Q: What does DFT (r2SCAN) give for Ca<sub>3</sub>SSe<sub>2</sub> (space group P-3m1, No. 164) (1 GPa) (remark: without LO-TO splitting)?
A: The highest zone-center phonon is 295 cm⁻¹.

Task: estimate the r²SCAN+D4 result for Ba<sub>3</sub>MgO<sub>4</sub> (space group Pm-3m, No. 221).
Answer: volume 19 Å³ per atom

Task: estimate the PBEsol+DMFT result for V<sub>2</sub>FePd<sub>5</sub> (space group I4/mmm, No. 139) (at the lattice parameters of Co<sub>2</sub>FePd<sub>5</sub>).
Answer: calculated band gap 0.0 eV

Task: estimate the DFT (PBEsol) result for Cd<sub>2</sub>HgS<sub>3</sub> (space group Imm2, No. 44).
Answer: density 5.764 g/cm³, mean distance to the nearest neighbour 2.530 Å, lattice constant a 4.143 Å, lattice constant b 12.41 Å, lattice constant c 5.845 Å and mean distance from the Hg site to its 4 nearest neighbours 2.548 Å

Q: What does DFT (PBEsol) give for RbScTe<sub>2</sub> (space group P6<sub>3</sub>/mmc, No. 194) (remark: doubtful)?
A: The static dielectric constant is 16.

Q: What does DFT (r2SCAN) give for MnCo (space group Pm-3m, No. 221) (ε<sub>biax</sub> = +1.2% in the (110) plane)?
A: The volume is 12 Å³ per atom.

Q: What does HISS give for InGaAlP<sub>3</sub> (space group Pmm2, No. 25)?
A: The calculated smallest direct gap is 2.496 eV.

Q: What does DFT (r2SCAN) give for GaAl<sub>2</sub>P<sub>2</sub>As (space group I-4m2, No. 119) (+1.5% strain applied along the [110] axis)?
A: The energy relative to the unstrained cell is 1.373 meV/atom and the uniaxial stress, positive in tension is 1.438 GPa.